Ag2BeSnS4 (silver beryllium tin sulfide) (space group I-4) / DFT-r2SCAN / conduction-band density-of-states effective mass: 0.22 m₀ / N_C (300 K): 2.6e+18 per cm³ / gap to the next-higher conduction band: 1.51 eV / hole eff. mass: 1.3 m₀ / valence-band density-of-states effective mass: 2.5 m₀ / effective density of states in the valence band at 300 K: 9.8e+19 per cm³
KZnInBr4 (potassium zinc indium bromide) (space group P21/m) / r2SCAN+rVV10 / conduction-band density-of-states effective mass: 0.83 m₀ / N_C (300 K): 1.9e+19 per cm³ / gap to the next-higher conduction band: 0.34 eV / hole eff. mass: 1.3 m₀ / valence-band density-of-states effective mass: 2.0 m₀ / effective density of states in the valence band at 300 K: 7.1e+19 per cm³
AuInCr4S8 (space group F-43m) / DFT-r2SCAN / conduction-band density-of-states effective mass: 0.094 m₀ / N_C (300 K): 7.2e+17 per cm³ / ΔE to next CB (same spin): 1.06 eV / energy separation to the opposite-spin conduction band minimum: 0.84 eV / hole eff. mass: 2.4 m₀ / valence-band density-of-states effective mass: 4.8 m₀
CaTe2 (space group I4/mcm) / r2SCAN+rVV10 / conduction-band density-of-states effective mass: 2.5 m₀ / N_C (300 K): 9.6e+19 per cm³ / gap to the next-higher conduction band: 0.44 eV / hole eff. mass: 0.33 m₀ / valence-band density-of-states effective mass: 0.41 m₀ / effective density of states in the valence band at 300 K: 6.7e+18 per cm³
Na2U3S8 (sodium uranium sulfide) (space group C2/m) / r2SCAN+rVV10 / conduction-band density-of-states effective mass: 2.5 m₀ / N_C (300 K): 9.8e+19 per cm³ / ΔE to next CB (same spin): 0.29 eV / energy separation to the opposite-spin conduction band minimum: 0.28 eV / hole eff. mass: 1.1 m₀ / valence-band density-of-states effective mass: 3.4 m₀
Ba3Rh(BO3)3 (space group R-3) / DFT-r2SCAN / conduction-band density-of-states effective mass: 11 m₀ / N_C (300 K): 8.6e+20 per cm³ / gap to the next-higher conduction band: 0.00 eV / hole eff. mass: 12 m₀ / valence-band density-of-states effective mass: 15 m₀ / effective density of states in the valence band at 300 K: 1.4e+21 per cm³
C12H14MnN4O14 (space group P-1) / r2SCAN+U+rVV10 / conduction-band density-of-states effective mass: 2.5 m₀ / N_C (300 K): 1e+20 per cm³ / ΔE to next CB (same spin): 0.23 eV / energy separation to the opposite-spin conduction band minimum: 0.04 eV / hole eff. mass: 28 m₀ / valence-band density-of-states effective mass: 11 m₀
ZnS polytype 54R / DFT-r2SCAN / conduction-band density-of-states effective mass: 0.20 m₀ / N_C (300 K): 2.3e+18 per cm³ / gap to the next-higher conduction band: 0.00 eV / hole eff. mass: 1.3 m₀ / valence-band density-of-states effective mass: 1.9 m₀ / effective density of states in the valence band at 300 K: 6.6e+19 per cm³ [expt.: ZnS (phase not stated): hole mass = 0.59 m_e]
Y3GeO7 (space group C2221) / DFT-r2SCAN / conduction-band density-of-states effective mass: 4.2 m₀ / N_C (300 K): 2.2e+20 per cm³ / ΔE to next CB (same spin): 0.05 eV / energy separation to the opposite-spin conduction band minimum: 4.34 eV / hole eff. mass: 2.4 m₀ / valence-band density-of-states effective mass: 2.2 m₀
RbSn2Br5 (rubidium tin bromide) (space group I4/mcm) / r2SCAN+rVV10 / conduction-band density-of-states effective mass: 1.1 m₀ / N_C (300 K): 2.8e+19 per cm³ / gap to the next-higher conduction band: 0.40 eV / hole eff. mass: 2.1 m₀ / valence-band density-of-states effective mass: 4.5 m₀ / effective density of states in the valence band at 300 K: 2.4e+20 per cm³
K2PdO2 (potassium palladium oxide) (space group Immm) / DFT-r2SCAN / conduction-band density-of-states effective mass: 12 m₀ / N_C (300 K): 1e+21 per cm³ / gap to the next-higher conduction band: 2.47 eV / hole eff. mass: 2.4 m₀ / valence-band density-of-states effective mass: 7.5 m₀ / effective density of states in the valence band at 300 K: 5.1e+20 per cm³
KLiTe (space group P4/nmm) / r2SCAN+rVV10 / conduction-band density-of-states effective mass: 0.27 m₀ / N_C (300 K): 3.5e+18 per cm³ / gap to the next-higher conduction band: 0.50 eV / hole eff. mass: 1.1 m₀ / valence-band density-of-states effective mass: 4.0 m₀ / effective density of states in the valence band at 300 K: 2e+20 per cm³
C13H14FeO5 (space group P-1) / r2SCAN+rVV10 / conduction-band density-of-states effective mass: 9.0 m₀ / N_C (300 K): 6.8e+20 per cm³ / gap to the next-higher conduction band: 0.01 eV / hole eff. mass: 16 m₀ / valence-band density-of-states effective mass: 11 m₀ / effective density of states in the valence band at 300 K: 8.9e+20 per cm³
KTl2BrF2 (space group P21/m) / r2SCAN+rVV10 / conduction-band density-of-states effective mass: 1.9 m₀ / N_C (300 K): 6.5e+19 per cm³ / gap to the next-higher conduction band: 0.39 eV / hole eff. mass: 1.0 m₀ / valence-band density-of-states effective mass: 1.1 m₀ / effective density of states in the valence band at 300 K: 2.9e+19 per cm³
C8H10O4 (space group P-1) / r2SCAN+rVV10 / conduction-band density-of-states effective mass: 3.3 m₀ / N_C (300 K): 1.5e+20 per cm³ / gap to the next-higher conduction band: 2.35 eV / hole eff. mass: 4.7 m₀ / valence-band density-of-states effective mass: 7.8 m₀ / effective density of states in the valence band at 300 K: 5.4e+20 per cm³
Hg3Ta2(SO4)F10 (space group Fdd2) / r2SCAN+rVV10 / conduction-band density-of-states effective mass: 4.4 m₀ / N_C (300 K): 2.3e+20 per cm³ / gap to the next-higher conduction band: 0.00 eV / hole eff. mass: 2.4 m₀ / valence-band density-of-states effective mass: 4.4 m₀ / effective density of states in the valence band at 300 K: 2.3e+20 per cm³
ReC2O2I2 (space group R-3) / r2SCAN+rVV10 / conduction-band density-of-states effective mass: 3.9 m₀ / N_C (300 K): 1.9e+20 per cm³ / ΔE to next CB (same spin): 0.05 eV / hole eff. mass: 4.9 m₀ / valence-band density-of-states effective mass: 4.3 m₀ / effective density of states in the valence band at 300 K: 2.2e+20 per cm³
Ba3CeCr2O9 (space group C2) / r2SCAN+U / conduction-band density-of-states effective mass: 19 m₀ / N_C (300 K): 2.1e+21 per cm³ / ΔE to next CB (same spin): 0.00 eV / hole eff. mass: 6.3 m₀ / valence-band density-of-states effective mass: 10 m₀ / effective density of states in the valence band at 300 K: 8.1e+20 per cm³
Na4Ti5O12 (sodium titanium oxide) (space group C2/m) / DFT-r2SCAN / conduction-band density-of-states effective mass: 5.4 m₀ / N_C (300 K): 3.2e+20 per cm³ / gap to the next-higher conduction band: 0.00 eV / hole eff. mass: 3.8 m₀ / valence-band density-of-states effective mass: 8.7 m₀ / effective density of states in the valence band at 300 K: 6.5e+20 per cm³
CsKPaBr6 (cesium potassium protactinium bromide) (space group P-31c) / r2SCAN+rVV10 / conduction-band density-of-states effective mass: 22 m₀ / N_C (300 K): 2.6e+21 per cm³ / ΔE to next CB (same spin): 0.00 eV / energy separation to the opposite-spin conduction band minimum: 0.42 eV / valence-band density-of-states effective mass: 21 m₀ / effective density of states in the valence band at 300 K: 2.3e+21 per cm³
Pb6O(BO3)3F (space group Pbcm) / DFT-r2SCAN / conduction-band density-of-states effective mass: 0.59 m₀ / N_C (300 K): 1.1e+19 per cm³ / gap to the next-higher conduction band: 0.05 eV / hole eff. mass: 3.1 m₀ / valence-band density-of-states effective mass: 4.2 m₀ / effective density of states in the valence band at 300 K: 2.2e+20 per cm³
LiAm(CN2)2 (space group P21/m) / DFT-r2SCAN / conduction-band density-of-states effective mass: 6.9 m₀ / N_C (300 K): 4.5e+20 per cm³ / ΔE to next CB (same spin): 0.00 eV / energy separation to the opposite-spin conduction band minimum: 2.55 eV / hole eff. mass: 2.4 m₀ / valence-band density-of-states effective mass: 1.6 m₀
Mo4O11 (molybdenum oxide) (space group P1) / r2SCAN+U / conduction-band density-of-states effective mass: 2.7 m₀ / N_C (300 K): 1.1e+20 per cm³ / ΔE to next CB (same spin): 0.20 eV / hole eff. mass: 1.4 m₀ / valence-band density-of-states effective mass: 3.0 m₀ / effective density of states in the valence band at 300 K: 1.3e+20 per cm³
KCuFe2Cl8 (potassium copper iron chloride) (space group P-3) / r2SCAN+U+rVV10 / conduction-band density-of-states effective mass: 11 m₀ / N_C (300 K): 9.7e+20 per cm³ / ΔE to next CB (same spin): 0.03 eV / hole eff. mass: 42 m₀ / valence-band density-of-states effective mass: 19 m₀ / effective density of states in the valence band at 300 K: 2.1e+21 per cm³
TlVCl2F (space group P4/mmm) / r2SCAN+U / conduction-band density-of-states effective mass: 0.32 m₀ / N_C (300 K): 4.5e+18 per cm³ / ΔE to next CB (same spin): 0.82 eV / hole eff. mass: 9.6 m₀ / valence-band density-of-states effective mass: 19 m₀ / effective density of states in the valence band at 300 K: 2.1e+21 per cm³
OsOF5 (space group Pna21) / r2SCAN+rVV10 / conduction-band density-of-states effective mass: 11 m₀ / N_C (300 K): 9.1e+20 per cm³ / ΔE to next CB (same spin): 0.00 eV / energy separation to the opposite-spin conduction band minimum: 0.05 eV / hole eff. mass: 40 m₀ / valence-band density-of-states effective mass: 16 m₀
LiAgGeO3 (space group Pnma) / DFT-r2SCAN / conduction-band density-of-states effective mass: 0.43 m₀ / N_C (300 K): 7e+18 per cm³ / gap to the next-higher conduction band: 0.77 eV / hole eff. mass: 1.7 m₀ / valence-band density-of-states effective mass: 5.9 m₀ / effective density of states in the valence band at 300 K: 3.6e+20 per cm³
K2NaPu3O12 (potassium sodium plutonium oxide) (space group R-3m) / DFT-r2SCAN / conduction-band density-of-states effective mass: 3.4 m₀ / N_C (300 K): 1.6e+20 per cm³ / ΔE to next CB (same spin): 0.25 eV / energy separation to the opposite-spin conduction band minimum: 0.07 eV / hole eff. mass: 3.8 m₀ / valence-band density-of-states effective mass: 2.5 m₀
LiSrP (space group P-6m2) / DFT-r2SCAN / conduction-band density-of-states effective mass: 2.0 m₀ / N_C (300 K): 6.9e+19 per cm³ / gap to the next-higher conduction band: 3.02 eV / hole eff. mass: 0.66 m₀ / valence-band density-of-states effective mass: 1.3 m₀ / effective density of states in the valence band at 300 K: 3.9e+19 per cm³
Rb2VCl5F (space group I4mm) / r2SCAN+U+rVV10 / conduction-band density-of-states effective mass: 6.0 m₀ / N_C (300 K): 3.7e+20 per cm³ / ΔE to next CB (same spin): 0.01 eV / hole eff. mass: 13 m₀ / valence-band density-of-states effective mass: 8.6 m₀ / effective density of states in the valence band at 300 K: 6.3e+20 per cm³
KCo2RhCl8 (potassium cobalt rhodium chloride) (space group R-3) / r2SCAN+U+rVV10 / conduction-band density-of-states effective mass: 12 m₀ / N_C (300 K): 1e+21 per cm³ / ΔE to next CB (same spin): 0.00 eV / energy separation to the opposite-spin conduction band minimum: 0.12 eV / hole eff. mass: 4.6 m₀ / valence-band density-of-states effective mass: 9.7 m₀
ZnIn2TiO6 (zinc indium titanium oxide) (space group R3) / DFT-r2SCAN / conduction-band density-of-states effective mass: 0.41 m₀ / N_C (300 K): 6.6e+18 per cm³ / gap to the next-higher conduction band: 0.60 eV / hole eff. mass: 1.9 m₀ / valence-band density-of-states effective mass: 3.3 m₀ / effective density of states in the valence band at 300 K: 1.5e+20 per cm³